vdW-DF predicts that Sr2CaAl in P4mm has a compression modulus of 22 GPa.
MACE-MPA-0 (machine-learned potential) gives As4 Ca3 Ga2 in C2/c a compression modulus of 48 GPa.
GGA-PBEsol gives Ga1 O1 Ti6 in R-3 a compression modulus of 140 GPa.
GGA-PBEsol predicts that Zr3Ag2AuAl3 in P-62m has a compression modulus of 126 GPa.
GAM gives ordered Rb$_{0.5}$Na$_{0.5}$ZnAs in P-3m1 a compression modulus of 26 GPa.
GGA-PBEsol gives ordered Y$_2$Si$_{0.5}$Ge$_{0.5}$S in I-4m2 a compression modulus of 82 GPa.
MACE-MPA-0 (machine-learned potential) gives C1 Ge7 in Pm a compression modulus of 72 GPa.
GGA-PBEsol gives Ba2ScFeO6 in Fm-3m (remark: not the ground state) a compression modulus of 160 GPa.